formula; space group; functional; cell volume per atom [Å^3/atom]
Sr4Rh4PbSi3; I4mm, #107; r²SCAN+SOC; 26